Calculated properties

## Hf5Ge3 [P63/mcm, no. 193]
r2SCAN-L results
density of states within about 0.4 eV of the Fermi level: 0.496 states/eV per atom

## PdAu4In2 [Cmmm, no. 65], neutral V(Au) center (site 1 of 2), 28-atom cell, from the pure elements
DFT (PBEsol) results
formation energy: 0.77 eV

## CrCo3S4 [P-43m]
hybrid DFT (HSE06) results
calculated band gap: 0.00 eV

## atokite (Pd3Sn), Re(Pd) center, 1 in 24
mBJ results
remark: doubtful: the moment doesn't fit the electron count, so bands are partly filled on this k-mesh
net spin moment of the cell: 2.637 μB
largest spin moment on one atom: 1.879 μB

## Pd3In [Pm-3m, no. 221], Sc(Pd) center, 1 in 24
hybrid DFT (HSE06) results
substitution energy: -2.55 eV

## Ga2AlSb3(100) surface [Cmc21, no. 36], 13.0 Å film
MACE-MPA-0 (machine-learned potential) results
surface energy: 0.40 J/m2

## ilmenite-type sodium manganese trichloride, neutral V(Mn) center, 30-atom cell
hybrid DFT (HSE06) results
remark: doubtful
calculated widest gap near the Fermi level: 1.575 eV

## PtPd14Cu [Amm2, no. 38], neutral Pt(Pd) center (site 3 of 7), 48-atom cell, from the pure elements
hybrid DFT (HSE06) results
remark: doubtful: it includes the strain energy of another functional's geometry
formation energy: -0.04 eV